At the GGA-PBEsol level, Cd3HgSSe3 (No. 156) shows a density of 6.077 g/cm³, a mean distance to the nearest neighbour of 2.598 Å, a lattice constant a of 4.272 Å, a lattice constant c of 13.95 Å and a mean distance from the Hg site to its 4 nearest neighbours of 2.602 Å. According to GGA-PBEsol, ZrTa2Zn3 (No. 123) has a density of 11.06 g/cm³, a mean distance to the nearest neighbour of 2.741 Å, a lattice constant a of 3.356 Å, a lattice constant c of 8.651 Å and a mean distance from the Ta site to its 14 nearest neighbours of 2.929 Å. At the r²SCAN level, NiPtAgCuTi4 (Pmm2) shows a density of 8.494 g/cm³, a mean distance to the nearest neighbour of 2.678 Å, a lattice constant a of 3.826 Å, a lattice constant b of 3.956 Å, a lattice constant c of 7.964 Å and a mean distance from the Ti site to its 12 nearest neighbours of 2.801 Å. According to GGA-PBEsol, B20 MnSi (+1.5% [001] uniaxial strain) has a density of 6.069 g/cm³, a mean distance to the nearest neighbour of 2.272 Å, a shortest distance from Mn to its first shell of neighbours of 2.272 Å, a longest distance from Mn to its first shell of neighbours of 2.779 Å and a mean transverse strain of -0.334 %. Experimentally, unstrained MnSi (P213) has a density of 5.9 g/cm³ (given as specific gravity). At the r2SCAN+D3(BJ) level, C6N6Se3 (No. 4) (2 GPa) shows a density of 3.072 g/cm³, a mean distance to the nearest neighbour of 1.365 Å and a mean distance from the Se site to its first shell of neighbours of 1.816 Å. According to r²SCAN, InGa4Al2As7 (R3m) has a density of 4.889 g/cm³, a mean distance to the nearest neighbour of 2.464 Å, a lattice constant a of 4.053 Å, a lattice constant c of 69.64 Å and a mean distance from the As site to its 4 nearest neighbours of 2.485 Å. According to HSE, FrKLuAgCl6 (F-43m) has a density of 4.124 g/cm³, a mean distance to the nearest neighbour of 2.843 Å, a lattice constant a of 10.69 Å and a mean distance from the Lu site to its 6 nearest neighbours of 2.588 Å. At the r2SCAN+rVV10 level, WTaSe4 (No. 35) shows a density of 8.681 g/cm³, a mean distance to the nearest neighbour of 2.549 Å, a lattice constant a of 3.396 Å, a lattice constant b of 13.10 Å, a lattice constant c of 5.855 Å and a mean distance from the Ta site to its 6 nearest neighbours of 2.580 Å. As measured, W0.50Ta0.50Se2 (alloy, CdCl2 type, R-3m) has a density of 8.999 g/cm³ (powder, X-ray density). According to r²SCAN, TaIr3Al2 (P63/mmc) has a density of 15.04 g/cm³, a mean distance to the nearest neighbour of 2.565 Å, a lattice constant a of 4.166 Å, a lattice constant c of 11.93 Å and a mean distance from the Ir site to its first shell of neighbours of 2.738 Å. At the HSE06+D3 level, ZnGa2S4 (No. 164) shows a density of 3.835 g/cm³, a mean distance to the nearest neighbour of 2.281 Å, a lattice constant a of 3.688 Å, a lattice constant c of 24.49 Å and a mean distance from the Ga site to its first shell of neighbours of 2.423 Å. In the lab, ZnGa2S4 (defect chalcopyrite, I-4) shows a density of 3.8 g/cm³ (structure assignment uncertain). According to r²SCAN, KLiSeO4 (No. 119) has a density of 1.919 g/cm³, a mean distance to the nearest neighbour of 1.837 Å, a lattice constant a of 6.588 Å and a lattice constant c of 22.61 Å. According to GGA-PBEsol, Al6PSb5 (No. 47) has a density of 5.369 g/cm³, a mean distance to the nearest neighbour of 2.873 Å, a lattice constant a of 3.256 Å, a lattice constant b of 7.105 Å, a lattice constant c of 10.72 Å and a mean distance from the Al site to its first shell of neighbours of 3.084 Å.